Calculated properties

Crystal & Space group & System & Method & Remark & E_f,eff (low T, stoichiometric composition) [eV] \\
\hline
AlRu & Pm-3m & V_Al & PBEsol + dilute-defect thermodynamics & not checked against measurements; it's magnetic in only some functionals & 3.43 \\
Al5Mo & R-3c & interstitial Mo & RPBE + dilute-defect thermodynamics & not checked against measurements; a host atom left its site as it relaxed; may depend on the cell's size & 5.99 \\
OsSi & Pm-3m & V_Os & PBEsol + dilute-defect thermodynamics & not checked against measurements & 1.15 \\
TiAl3 & I4/mmm & Ti_Al, the 4d Al site, D022 structure & PBEsol + dilute-defect thermodynamics & not checked against measurements & 1.71 \\